First-principles data

## Re in P63/mmc, I1 stacking fault on (0001)
RPBE on r2SCAN geometries results
remark: not checked against measurements
planar fault energy: 52.3 mJ/m²

## hexagonal cadmium in P63/mmc, hexagonal, (0001) lamella of four cubic-stacked layers, both faces together
RPBE on r2SCAN geometries results
remark: not checked against measurements
planar fault energy: 48.7 mJ/m²